Calculated properties

Within B3LYP-D4/C-PCM, the first transition state in the aqueous cleavage of the Si-B bond of SiF3-BH3⁻ (a cluster model of boron-doped silicon) by F⁻ (3 further explicit waters, etchant at 1 mol/L, associative path; at this point: Si-O forms and H transfer) (remark: continuum solvation is poor at so high a charge) is found to have a d(Si–B) for the bond to the leaving group of 1.990 Å, an imaginary frequency (absolute value) of 102 cm^-1, a silicon–oxygen separation along the forming bond of 2.011 Å and an angle of the bond being formed to the leaving-group bond of 93 °.